TiGe (Cmcm) by PBEsol => ΔE$_{f}$ -0.68 eV/atom